First-principles data

Calculations on orthorhombic AlC2N3 in Ama2 with rev-vdW-DF2 yield a formation enthalpy of 0.2 eV per atom.
Calculations on TlAgHfTe3 in C2/m (no spin) with r²SCAN yield a formation enthalpy of -0.5 eV per atom.